Relaxed structures from a DFT study of these cases:
- an N vacancy with added O near the interface of Si3N4 on Si(001)
- an N vacancy near the interface of Si3N4 on Si(001)

They can include metastable forms and reference structures, such as a clean host or a free molecule. Learned potentials proposed many of the starting structures, and made any amorphous part.

A periodic cell (H18N71OSi163, net moment 1 μB), relaxed in r2SCAN:
253
Lattice="11.5491 0 0 0 11.5491 0 0.5542 0.4135 28.1478" pbc="T T T"
N 6.855 3.536 0.02
N 11.394 5.029 0.078
Si 6.569 8.955 0.059
N 6.553 10.643 0.113
H 0.125 5.979 0.294
N 4.038 3.939 0.464
N 4.157 0.219 0.568
Si 9.717 0.458 0.805
Si 9.923 4.558 0.985
Si 9.723 8.467 0.974
Si 2.478 3.468 1.151
Si 5.642 3.803 1.219
Si 2.547 11.521 1.241
Si 2.814 7.73 1.324
Si 5.646 11.419 1.417
Si 5.209 7.832 1.545
Si 9.968 2.371 2.223
Si 2.125 5.67 2.346
Si 9.769 6.393 2.376
Si 5.886 5.81 2.513
Si 9.633 10.206 2.482
Si 5.99 1.922 2.579
Si 2.161 9.639 2.576
Si 2.263 1.808 2.703
Si 5.718 9.678 2.927
Si 8.034 2.166 3.725
Si 0.183 6.058 3.704
Si 0.199 2.15 3.792
Si 7.873 6.053 3.774
Si 0.099 9.885 3.77
Si 3.964 5.776 3.889
Si 7.825 9.85 3.951
Si 4.141 1.935 4.054
Si 3.839 9.734 4.218
Si 0.181 4.111 5.114
Si 7.928 4.081 5.12
Si 0.165 7.927 5.147
Si 0.162 0.225 5.198
Si 7.89 0.273 5.224
Si 7.85 7.89 5.244
Si 4.042 3.93 5.304
Si 3.944 7.702 5.323
Si 4.001 0.123 5.49
Si 9.826 4.06 6.52
Si 9.803 0.181 6.6
Si 2.059 4.032 6.569
Si 6.016 4.034 6.563
Si 2.016 7.846 6.62
Si 5.926 7.84 6.602
Si 9.806 7.861 6.556
Si 2.01 0.2 6.689
Si 6.007 0.188 6.682
Si 9.809 2.15 7.915
Si 9.807 5.951 7.937
Si 9.797 9.773 7.948
Si 5.972 2.148 7.979
Si 2.038 2.151 7.986
Si 2.049 5.932 7.966
Si 5.962 5.933 7.961
Si 2.06 9.768 7.977
Si 5.964 9.759 7.972
Si 11.683 2.149 9.349
Si 4.005 2.152 9.297
Si 7.906 2.15 9.314
Si 7.882 5.949 9.313
Si 11.703 5.935 9.341
Si 4.004 5.955 9.291
Si 7.875 9.74 9.337
Si 11.704 9.749 9.35
Si 4.012 9.773 9.308
Si 4.011 0.184 10.6
Si 7.884 0.183 10.602
Si 11.708 0.176 10.631
Si 3.995 4.067 10.684
Si 7.875 4.064 10.715
Si 11.709 4.06 10.742
Si 4.006 7.846 10.703
Si 7.862 7.821 10.74
Si 11.714 7.825 10.746
Si 5.946 0.22 11.922
Si 2.097 0.203 11.96
Si 5.912 4.083 12.042
Si 9.789 11.672 11.968
Si 2.103 4.08 12.094
Si 9.79 4.07 12.091
Si 2.104 7.833 12.115
Si 5.91 7.826 12.101
Si 9.785 7.787 12.107
Si 5.876 2.124 13.312
Si 9.795 2.058 13.27
Si 2.068 9.852 13.332
Si 5.973 9.866 13.277
Si 2.135 2.104 13.352
Si 9.786 9.76 13.358
Si 2.125 5.936 13.591
Si 5.873 5.909 13.558
Si 9.795 5.919 13.588
Si 7.844 2.017 14.537
Si 11.717 2.02 14.596
Si 4.043 10.015 14.574
Si 7.853 9.742 14.685
Si 11.704 9.776 14.717
Si 4.018 2.187 14.787
Si 7.802 5.849 14.92
Si 11.751 5.925 14.986
Si 4.009 5.928 15.106
Si 7.835 11.722 15.94
Si 4.115 8.21 15.973
Si 11.638 11.72 16.023
Si 3.998 0.278 16.123
Si 7.861 3.747 16.079
Si 11.707 3.792 16.095
Si 7.762 7.868 16.15
Si 11.836 7.973 16.248
Si 3.983 3.808 16.55
H 9.601 9.79 17.171
Si 9.677 0.675 17.287
Si 9.79 3.139 17.277
Si 9.735 8.296 17.305
Si 2.354 8.671 17.393
Si 6 11.688 17.389
Si 1.989 11.777 17.397
Si 5.898 8.526 17.463
Si 6.146 3.222 17.61
Si 1.804 3.305 17.715
N 6.055 10.127 18.199
N 2.116 10.238 18.27
N 6.222 1.546 18.491
N 1.637 1.636 18.488
N 2.774 7.418 18.555
N 5.655 7.378 18.756
N 9.8 3.978 18.884
N 1.338 4.523 18.937
H 6.422 6.724 18.875
H 11.58 7.168 18.922
H 6.824 10.09 18.881
N 6.644 4.309 18.955
N 4.022 5.071 19.439
Si 4.181 6.823 19.402
Si 9.936 11.149 19.394
Si 1.358 7.321 19.545
N 11.136 9.88 19.456
Si 9.823 8.705 19.607
Si 8.233 4.067 19.672
Si 11.333 4.242 19.753
Si 1.25 10.137 19.791
Si 0.787 1.362 20.041
N 8.751 10.076 20.121
N 10.677 0.859 20.235
Si 6.467 1.641 20.198
Si 5.391 4.336 20.164
Si 2.462 4.88 20.261
H 10.064 1.649 20.397
N 7.782 2.634 20.641
N 1.645 8.722 20.556
O 5.14 2.714 20.714
N 0.511 2.921 20.655
N 1.755 6.319 20.827
N 1.597 11.53 20.808
H 4.019 10.257 20.854
N 9.298 7.757 20.988
H 6.157 8.717 20.983
N 8.389 5.049 21.091
N 4.169 7.144 21.187
N 10.952 5.062 21.266
N 5.965 0.592 21.49
Si 2.591 7.713 21.532
Si 8.367 9.219 21.598
N 5.774 5.036 21.677
H 6.566 5.668 21.662
Si 9.604 6.153 21.685
N 6.633 9.237 21.721
N 3.118 4.341 21.792
N 4.002 10.399 21.866
Si 11.255 3.482 22.038
Si 8.31 3.595 22.009
Si 4.892 1.764 22.214
Si 4.289 5.689 22.215
Si 2.655 11.461 22.215
N 3.194 1.583 22.318
Si 5.703 10.562 22.295
N 9.787 2.77 22.37
H 11.602 8.756 22.479
Si 2.507 3.107 22.834
H 11.036 11.566 22.793
N 11.317 7.965 23.046
N 2.426 8.078 23.115
N 0.828 3.031 23.21
N 8.974 9.535 23.229
N 9.297 6.411 23.419
N 8 3.804 23.712
N 8.233 0.938 23.842
N 5.46 2.045 23.816
Si 9.829 8.081 23.833
N 2.117 10.844 23.798
N 10.905 11.519 23.803
Si 9.117 2.407 23.902
N 4.227 5.936 23.912
Si 1.117 7.43 23.931
N 6.056 10.832 23.992
N 1.37 5.783 24.078
H 4.456 7.923 24.221
Si 9.244 11.074 24.177
Si 2.683 9.246 24.318
N 3.093 3.522 24.366
Si 6.612 0.877 24.454
H 0.607 5.272 24.516
Si 8.401 5.325 24.488
Si 2.831 5.199 24.748
N 4.323 8.824 24.671
Si 11.992 2.74 24.84
Si 0.811 11.539 24.772
N 7.047 6.296 24.88
Si 5.501 5.641 25.024
N 10.286 2.508 25.067
Si 4.47 2.801 25.085
N 1.417 8.435 25.323
Si 5.576 9.763 25.286
N 1.309 1.485 25.523
N 10.106 8.398 25.552
N 5.244 4.14 25.794
N 8.814 10.837 25.847
N 11.954 4.085 25.892
N 9.121 4.88 26.012
N 11.9 10.714 26.142
N 6.586 1.011 26.184
N 3.934 1.723 26.307
Si 10.315 3.72 26.253
N 6.99 8.841 26.263
Si 11.674 9.037 26.266
Si 6.775 7.081 26.441
Si 8.824 9.224 26.354
N 2.818 5.339 26.481
N 4.75 10.579 26.503
N 5.197 6.523 26.563
Si 2.312 1.714 26.942
Si 5.044 0.626 27.004
H 4.066 10.026 27.003
Si 8.014 11.938 27.035
Si 4.445 5.069 27.078
Si 1.419 4.574 27.159
H 10.278 3.246 27.631
Si 8.588 5.083 27.686
N 7.803 6.587 27.676
Si 12.002 11.078 27.827
N 9.049 1.33 27.891
N 2.065 3.181 27.927
H 2.991 8.331 28.039
N 11.607 9.247 28.025
N 2.045 11.881 27.988
H 7.75 2.982 28.119
H 8.386 7.316 28.078
N 8.847 9.007 28.06

A periodic cell (H18N71OSi163, charge -1), relaxed in r2SCAN:
253
Lattice="11.5491 0 0 0 11.5491 0 0.5542 0.4135 28.1478" pbc="T T T"
N 6.868 3.517 0.038
Si 6.569 8.933 0.021
N 11.417 5.017 0.108
N 6.566 10.622 0.112
H 0.114 5.984 0.278
N 4.047 3.89 0.449
N 4.158 0.206 0.538
Si 9.713 0.455 0.785
Si 9.931 4.55 0.983
Si 9.734 8.464 0.966
Si 2.487 3.44 1.132
Si 5.64 3.781 1.213
Si 2.556 11.512 1.213
Si 2.815 7.72 1.317
Si 5.642 11.401 1.384
Si 5.21 7.83 1.532
Si 9.963 2.362 2.216
Si 2.13 5.657 2.333
Si 9.775 6.388 2.375
Si 5.877 5.804 2.498
Si 9.631 10.205 2.476
Si 5.986 1.9 2.571
Si 2.161 9.637 2.562
Si 2.266 1.793 2.696
Si 5.707 9.676 2.916
Si 8.028 2.16 3.72
Si 0.188 6.055 3.697
Si 0.198 2.145 3.783
Si 7.867 6.053 3.761
Si 0.097 9.888 3.761
Si 3.962 5.776 3.883
Si 7.816 9.852 3.94
Si 4.139 1.929 4.05
Si 3.833 9.74 4.21
Si 0.175 4.109 5.105
Si 7.917 4.083 5.108
Si 0.16 7.931 5.135
Si 0.156 0.227 5.194
Si 7.882 0.271 5.221
Si 7.838 7.893 5.231
Si 4.036 3.93 5.294
Si 3.937 7.708 5.313
Si 3.992 0.125 5.491
Si 9.815 4.067 6.51
Si 9.795 7.871 6.543
Si 9.796 0.187 6.598
Si 2.052 4.038 6.559
Si 6.007 4.041 6.554
Si 2.008 7.859 6.611
Si 5.917 7.851 6.594
Si 2.001 0.213 6.691
Si 5.999 0.194 6.682
Si 9.793 2.161 7.913
Si 9.793 5.963 7.927
Si 9.787 9.778 7.949
Si 2.024 2.167 7.99
Si 5.96 2.159 7.976
Si 2.035 5.942 7.953
Si 5.948 5.944 7.952
Si 2.048 9.78 7.977
Si 5.953 9.767 7.974
Si 3.995 2.175 9.299
Si 7.889 2.167 9.315
Si 11.665 2.168 9.347
Si 11.69 5.949 9.329
Si 3.987 5.975 9.28
Si 7.866 5.966 9.305
Si 3.999 9.792 9.308
Si 7.864 9.756 9.341
Si 11.694 9.761 9.353
Si 3.996 0.205 10.599
Si 7.865 0.203 10.604
Si 11.69 0.195 10.626
Si 3.977 4.098 10.683
Si 7.853 4.089 10.71
Si 11.678 4.082 10.738
Si 7.847 7.834 10.738
Si 11.709 7.832 10.743
Si 3.991 7.862 10.697
Si 5.926 0.244 11.931
Si 2.077 0.229 11.957
Si 5.893 4.124 12.049
Si 9.771 11.704 11.968
Si 2.075 4.106 12.082
Si 9.759 4.098 12.096
Si 5.891 7.849 12.101
Si 9.776 7.796 12.098
Si 2.099 7.852 12.126
Si 2.09 2.137 13.343
Si 9.753 2.091 13.279
Si 5.832 2.162 13.305
Si 9.783 9.775 13.329
Si 2.066 9.883 13.333
Si 5.953 9.885 13.285
Si 2.111 5.944 13.598
Si 9.768 5.946 13.603
Si 5.863 5.951 13.582
Si 7.789 2.066 14.535
Si 11.679 2.073 14.602
Si 4.032 10.049 14.596
Si 7.863 9.75 14.66
Si 11.685 9.806 14.693
Si 3.965 2.24 14.77
Si 7.791 5.912 14.964
Si 11.733 5.941 14.985
Si 3.989 5.926 15.117
Si 7.82 11.726 15.879
Si 4.09 8.211 15.962
Si 11.594 11.753 15.994
Si 3.979 0.351 16.116
Si 7.804 3.792 16.088
Si 11.679 3.828 16.132
Si 7.816 7.95 16.217
Si 11.808 8.001 16.215
Si 3.964 3.803 16.6
Si 9.633 0.712 17.248
Si 9.728 3.204 17.284
H 9.746 9.867 17.252
Si 1.935 0.266 17.363
Si 9.808 8.372 17.411
Si 5.875 8.555 17.447
Si 2.309 8.682 17.363
Si 6.015 11.753 17.358
Si 6.153 3.202 17.691
Si 1.776 3.332 17.775
N 5.981 10.177 18.14
N 2.026 10.273 18.195
N 1.56 1.642 18.448
N 6.347 1.559 18.444
N 2.644 7.448 18.545
H 11.554 6.601 18.681
N 5.548 7.449 18.741
N 9.722 4.056 18.869
N 6.546 4.338 18.977
N 1.286 4.514 19.006
H 5.459 10.19 19.015
H 6.363 6.979 19.122
N 3.944 5.054 19.446
Si 4.111 6.795 19.394
Si 1.1 7.311 19.374
Si 9.18 11.585 19.483
Si 8.145 4.154 19.696
Si 10.124 8.648 19.735
Si 11.258 4.213 19.764
N 11.866 8.833 19.818
Si 1.574 10.067 19.88
Si 0.685 1.315 19.976
N 10.575 0.824 20.071
Si 7.202 1.23 20.078
Si 5.262 4.114 20.212
N 9.169 10.008 20.224
Si 2.379 5.023 20.29
N 7.739 2.758 20.627
N 11.947 2.854 20.636
N 2.825 9.244 20.64
O 4.852 2.603 20.679
N 1.704 6.583 20.767
H 3.659 9.8 20.825
N 1.514 11.538 20.811
H 10.292 1.29 20.942
H 6.266 8.814 20.851
N 9.349 7.7 21.007
N 8.352 5.093 21.145
N 4.243 7.032 21.198
N 10.946 5.042 21.281
N 6.391 0.62 21.456
Si 2.76 7.79 21.486
H 6.485 5.491 21.631
Si 8.465 9.165 21.591
N 6.731 9.278 21.627
N 5.706 4.842 21.718
Si 9.607 6.131 21.718
N 2.942 4.491 21.829
Si 4.817 1.46 21.982
Si 11.207 3.45 22.032
Si 8.27 3.594 22.013
N 4.274 11.168 21.97
Si 4.277 5.612 22.223
Si 5.903 10.69 22.236
Si 2.643 11.599 22.235
N 3.042 1.703 22.294
N 9.745 2.718 22.367
H 11.591 8.805 22.534
Si 2.448 3.172 22.81
H 11.058 11.414 22.807
N 11.336 7.98 23.062
N 2.432 8.112 23.068
N 0.771 3.095 23.225
N 8.994 9.495 23.257
N 9.345 6.389 23.463
N 5.382 1.899 23.728
N 8.009 3.803 23.733
N 2.092 10.851 23.781
N 10.892 11.499 23.808
N 8.251 0.939 23.899
Si 9.109 2.404 23.917
N 4.232 5.944 23.919
Si 1.154 7.442 23.905
Si 9.855 8.058 23.858
N 6.246 10.761 23.987
N 1.377 5.807 24.11
H 4.468 7.937 24.173
Si 9.226 11.057 24.187
Si 2.697 9.276 24.284
Si 6.597 0.867 24.418
N 3.067 3.537 24.35
H 0.598 5.302 24.516
Si 8.416 5.313 24.5
N 4.346 8.845 24.614
Si 2.84 5.201 24.748
Si 11.983 2.757 24.836
Si 0.804 11.536 24.762
N 7.059 6.282 24.883
Si 4.457 2.74 24.967
Si 5.513 5.602 25.001
N 10.282 2.51 25.084
Si 5.62 9.764 25.228
N 1.453 8.449 25.308
N 1.286 1.487 25.521
N 10.138 8.373 25.58
N 5.245 4.081 25.736
N 11.951 4.088 25.912
N 8.836 10.814 25.873
N 9.124 4.875 26.039
N 11.909 10.709 26.143
N 6.587 1.01 26.174
N 3.921 1.719 26.278
Si 10.318 3.713 26.266
N 7.009 8.808 26.287
Si 11.704 9.029 26.255
Si 6.779 7.045 26.442
Si 8.851 9.201 26.363
N 2.832 5.313 26.492
N 4.79 10.571 26.462
N 5.214 6.46 26.568
Si 2.314 1.711 26.914
H 4.05 10.029 26.889
Si 5.041 0.629 26.956
Si 4.463 4.994 27.04
Si 8.006 11.928 27.015
Si 1.428 4.567 27.16
H 10.286 3.253 27.653
Si 8.589 5.072 27.697
N 7.791 6.568 27.706
Si 12.008 11.073 27.816
N 9.029 1.324 27.896
N 2.06 3.166 27.936
H 2.986 8.317 28.035
N 11.626 9.245 28.03
N 2.042 11.881 27.981
H 7.758 2.962 28.12
H 8.395 7.301 28.069
N 8.856 8.981 28.074

A periodic cell (H18N71OSi163, charge -1), relaxed in r2SCAN:
253
Lattice="11.5491 0 0 0 11.5491 0 0.5542 0.4135 28.1478" pbc="T T T"
N 6.851 3.511 0.021
N 11.382 5.048 0.071
Si 6.581 8.912 0.068
N 6.603 10.591 0.197
H 0.076 6.015 0.251
N 4.022 3.957 0.47
N 4.163 0.155 0.612
Si 9.737 0.44 0.834
Si 9.916 4.552 0.969
Si 9.728 8.445 0.977
Si 2.463 3.476 1.154
Si 5.63 3.785 1.208
Si 2.815 7.719 1.334
Si 2.546 11.502 1.267
Si 5.654 11.374 1.453
Si 5.209 7.81 1.558
Si 9.98 2.368 2.222
Si 2.115 5.663 2.351
Si 9.766 6.374 2.379
Si 5.883 5.785 2.515
Si 9.634 10.183 2.493
Si 5.99 1.903 2.575
Si 2.156 9.621 2.595
Si 2.272 1.809 2.705
Si 5.717 9.641 2.96
Si 8.038 2.157 3.717
Si 0.178 6.045 3.707
Si 0.207 2.144 3.794
Si 7.871 6.039 3.774
Si 0.095 9.868 3.781
Si 3.961 5.76 3.89
Si 7.829 9.831 3.964
Si 4.148 1.925 4.056
Si 3.834 9.717 4.236
Si 0.186 4.102 5.116
Si 7.932 4.068 5.117
Si 0.165 0.217 5.196
Si 7.894 0.264 5.221
Si 0.164 7.912 5.151
Si 7.854 7.872 5.25
Si 4.046 3.918 5.306
Si 3.944 7.683 5.328
Si 4.004 0.115 5.492
Si 9.83 4.052 6.517
Si 9.808 0.175 6.599
Si 2.065 4.023 6.568
Si 6.022 4.027 6.56
Si 2.018 7.832 6.62
Si 5.929 7.83 6.602
Si 9.809 7.848 6.56
Si 2.013 0.194 6.687
Si 6.013 0.182 6.68
Si 9.813 2.146 7.914
Si 9.814 5.94 7.938
Si 9.803 9.765 7.945
Si 2.042 2.145 7.985
Si 5.977 2.143 7.976
Si 2.057 5.922 7.963
Si 5.968 5.925 7.959
Si 2.068 9.76 7.969
Si 5.97 9.752 7.968
Si 11.689 2.146 9.344
Si 4.011 2.15 9.293
Si 7.911 2.15 9.311
Si 7.888 5.946 9.309
Si 11.714 5.927 9.333
Si 4.011 5.951 9.285
Si 7.883 9.737 9.332
Si 11.715 9.742 9.341
Si 4.018 9.769 9.3
Si 4.018 0.18 10.59
Si 7.892 0.182 10.592
Si 11.721 0.169 10.615
Si 4.001 4.066 10.679
Si 7.882 4.065 10.711
Si 11.722 4.059 10.736
Si 4.015 7.843 10.694
Si 7.872 7.819 10.733
Si 11.73 7.817 10.734
Si 5.953 0.22 11.91
Si 9.803 11.668 11.948
Si 2.105 0.205 11.95
Si 5.917 4.087 12.037
Si 2.114 4.082 12.092
Si 9.804 4.075 12.078
Si 2.118 7.833 12.111
Si 5.917 7.827 12.092
Si 9.802 7.783 12.091
Si 9.822 2.058 13.238
Si 2.15 2.104 13.344
Si 5.884 2.126 13.297
Si 9.804 9.756 13.334
Si 2.078 9.857 13.321
Si 5.98 9.868 13.265
Si 2.139 5.94 13.591
Si 5.879 5.917 13.552
Si 9.809 5.924 13.578
Si 7.872 2.014 14.486
Si 11.73 2.034 14.582
Si 4.051 10.033 14.563
Si 7.873 9.725 14.654
Si 11.711 9.791 14.701
Si 4.029 2.2 14.776
Si 7.817 5.847 14.9
Si 11.762 5.937 14.981
Si 4.022 5.933 15.107
Si 7.878 11.715 15.874
Si 7.892 3.734 16.024
Si 4.114 8.232 15.964
Si 11.652 11.737 16.008
Si 4.025 0.294 16.117
Si 11.715 3.803 16.088
Si 7.774 7.862 16.137
Si 11.835 7.996 16.235
Si 4.003 3.81 16.556
H 9.595 9.799 17.14
Si 9.688 0.688 17.261
Si 9.796 3.155 17.27
Si 9.738 8.31 17.304
Si 6.072 11.709 17.336
Si 2 0.265 17.389
Si 5.91 8.55 17.442
Si 2.348 8.723 17.38
Si 6.203 3.21 17.569
Si 1.806 3.328 17.715
N 6.108 10.152 18.142
N 2.115 10.28 18.258
N 6.381 1.537 18.391
N 1.628 1.664 18.469
N 2.752 7.499 18.547
N 6.686 4.423 18.803
N 5.644 7.444 18.753
H 6.852 10.117 18.85
N 9.786 4.002 18.865
N 1.309 4.545 18.918
H 6.403 6.786 18.901
H 11.573 7.244 18.91
N 3.962 5.175 19.335
Si 4.16 6.895 19.392
N 11.15 9.901 19.433
Si 9.939 11.163 19.372
Si 1.345 7.394 19.547
Si 8.196 4.123 19.633
Si 9.838 8.725 19.612
Si 11.313 4.258 19.745
Si 1.26 10.182 19.797
Si 5.34 4.357 19.945
Si 0.786 1.385 20.035
O 4.962 2.771 20.066
N 8.767 10.091 20.105
N 10.673 0.876 20.205
Si 6.307 1.75 20.15
Si 2.445 4.932 20.221
H 10.058 1.661 20.382
N 7.668 2.719 20.593
N 0.483 2.937 20.638
N 1.652 8.774 20.574
N 1.728 6.366 20.803
N 1.604 11.569 20.808
H 6.175 8.844 20.926
H 4.008 10.215 20.896
N 9.305 7.784 20.99
N 8.371 5.087 21.071
N 4.158 7.163 21.176
N 10.937 5.074 21.261
N 5.921 0.705 21.495
N 5.735 5.02 21.485
H 6.553 5.62 21.482
Si 2.59 7.731 21.534
Si 8.365 9.258 21.596
N 3.07 4.377 21.749
Si 9.591 6.166 21.675
N 6.638 9.326 21.697
N 4.007 10.413 21.898
Si 11.227 3.482 22.029
Si 8.232 3.614 21.971
Si 4.3 5.651 22.146
Si 2.687 11.509 22.227
N 9.732 2.78 22.327
Si 5.707 10.67 22.279
N 3.218 1.592 22.363
Si 4.965 1.97 22.383
H 11.613 8.755 22.476
Si 2.532 3.106 22.803
H 11.044 11.544 22.822
N 11.323 7.971 23.051
N 2.429 8.081 23.12
N 0.827 3.038 23.19
N 8.982 9.552 23.236
N 9.289 6.426 23.413
N 7.968 3.824 23.692
Si 9.831 8.09 23.825
N 2.119 10.852 23.814
N 10.908 11.52 23.832
N 8.227 0.943 23.905
Si 9.088 2.425 23.873
N 4.252 5.898 23.862
Si 1.123 7.429 23.933
N 6.102 10.802 24.007
N 5.421 1.902 24.059
N 1.381 5.784 24.066
H 4.466 7.949 24.177
Si 9.246 11.084 24.207
Si 2.685 9.256 24.313
N 3.091 3.509 24.37
H 0.617 5.266 24.491
Si 8.388 5.335 24.469
Si 6.621 0.825 24.565
Si 2.845 5.188 24.721
N 4.316 8.813 24.688
Si 11.999 2.751 24.819
Si 0.822 11.543 24.789
N 7.037 6.299 24.883
N 10.283 2.54 25.019
Si 5.491 5.633 25.011
Si 4.445 2.783 25.161
N 1.421 8.431 25.328
Si 5.571 9.76 25.279
N 1.291 1.497 25.555
N 10.112 8.39 25.551
N 5.224 4.151 25.82
N 11.948 4.094 25.883
N 8.832 10.824 25.888
N 9.108 4.886 25.999
Si 10.307 3.729 26.22
N 11.914 10.709 26.161
N 6.602 0.954 26.294
N 6.995 8.831 26.29
Si 11.679 9.031 26.263
N 3.913 1.748 26.424
Si 6.763 7.072 26.439
Si 8.832 9.204 26.362
N 2.808 5.341 26.469
N 4.746 10.568 26.513
N 5.178 6.539 26.552
Si 5.028 0.609 27.046
Si 2.281 1.724 26.987
H 4.027 10.018 26.965
Si 1.405 4.592 27.147
Si 4.429 5.09 27.077
Si 8.031 11.899 27.104
H 10.247 3.238 27.595
Si 8.573 5.064 27.671
N 7.772 6.559 27.687
Si 12.003 11.059 27.844
N 9.061 1.315 27.939
N 2.022 3.204 27.956
N 11.612 9.23 28.033
N 2.03 11.881 28.027
H 7.748 2.957 28.126
H 8.376 7.282 28.07
H 2.988 8.322 28.051
N 8.858 8.956 28.067
